Computed values

| Crystal | System | Functional | Remark | Result |
|---|---|---|---|---|
| interstitial H atom in the vicinity of the a-Al2O3/a-InGaZn4O7 interface | 4.5 Å into the amorphous Al2O3 from interface 1, bonded to 1 O at charge +1, bonded to 2 Al at charge -1 | TASK | one site in one model; a metastable level in HSE06; the same calculation in HSE06 missed its lab check | (0/-1) charge transition level above the a-InGaZn4O7 VBM 0.84 eV |
| O-vacancy defect near the interface of an amorphous HfO2 film on amorphous InGaZn4O7 | 2.7 Å into the amorphous InGaZn4O7 from interface 1 | DFT (r2SCAN) | one site in one model; a metastable level in HSE06; the glass itself may hold the carrier; the same calculation in HSE06 missed its lab check | (+1/0) charge transition level above the a-InGaZn4O7 VBM 1.27 eV |